crystal & symmetry & system & method & remark & result \\
\hline
ZrInAl2 & I-4m2 & neutral Zr vacancy, 36-atom cell, from the pure elements & PET-OMat-S (machine-learned potential) & - & E_form 2.62 eV \\
Ti2PtSi2 & P4/mbm & - & PET-MAD-S 1.6 (machine-learned potential) & - & isotropic shear modulus μ (Hill approximation) 93.49 GPa; aggregate Young's modulus Y (VRH) 233.6 GPa; stiffness matrix element C11 320.0 GPa; stiffness matrix element C12 94.22 GPa; stiffness matrix element C13 113.5 GPa; stiffness matrix element C33 171.4 GPa \\
Y5Rh2Au & Fmmm & - & GGA-PBEsol & - & density of electronic states g(E) within roughly 0.4 eV on either side of the Fermi level 0.884 states/eV per atom \\
Y3PtAl3Si2 & P-62m & (10-10) facet, 17.8 Å thick & HSE12 & - & work function φ 2.92 eV \\
Co4NiCu & P-6 & neutral Cu-site vacancy, 36-atom supercell, elemental reference states & GGA-PBEsol & - & E_form 1.49 eV \\
W2MoSe3STe2 & Cm & - & rev-vdW-DF2 & doubtful & electron band mass 0.59 mₑ \\
B2 CoGa & Pm-3m & - & r²SCAN & - & density of electronic states g(E) within roughly 0.4 eV on either side of the Fermi level 0.579 states/eV per atom \\
Ti6CoNi5 & C2/m & - & vdW-DF2 & doubtful: it includes the strain energy of another functional's geometry & energy of mixing ΔE_mix (reference states: TiCo and TiNi, both in space group Immm) 4.343 meV/atom \\
La3RhAl3Sn2 & P-62m & (10-10) facet, 12.9 Å thick & rev-vdW-DF2 & - & work function φ 3.10 eV \\
IrCu3 & R-3m & (11-20) facet, 6.5 Å thick & HSE06 & doubtful: it includes the strain energy of another functional's geometry & surface formation energy 1.99 J/m^2 \\
CaPt4Ag & F-43m & neutral Pt-site vacancy, 24-atom simulation cell & GGA-PBEsol & - & density of electronic states g(E) within roughly 0.4 eV on either side of the Fermi level 0.559 states/eV per atom \\
Au7Al3 & P6_3mc & In dopant on an Al site, 1 out of 12 & HSE06 & - & density of electronic states g(E) within roughly 0.4 eV on either side of the Fermi level 0.234 states/eV per atom \\
MoAl4 & Cm & Ge dopant on an Al site (site 1 of 7), 1 out of 24 & HSE06 & - & density of electronic states g(E) within roughly 0.4 eV on either side of the Fermi level 0.197 states/eV per atom \\
GeCu2O4 & Fddd & Mo dopant on a Ge site, 1 out of 4 & r²SCAN & - & total spin moment per cell 0.000 Bohr magnetons; highest spin moment of any atom 0.581 Bohr magnetons \\
Ti2As & P31m & neutral As-site vacancy (site 2 of 2), 54-atom simulation cell & TM & - & density of electronic states g(E) within roughly 0.4 eV on either side of the Fermi level 0.833 states/eV per atom \\
RbLi2F3 & I4/mmm & neutral F-site vacancy (4-fold site), 30-atom supercell, elemental reference states & GGA-PBEsol & - & E_form 6.66 eV \\